First-principles data

Pt diffusion in bulk Cu was studied in r2SCAN (remark: this method missed its lab check), where its relative energy of substitutional Pt, referenced to the most stable Pt state there equals 0.00 eV and its ΔE(Pt_Cu–V_Cu) vs. the lowest-energy Pt configuration there equals 1.12 eV.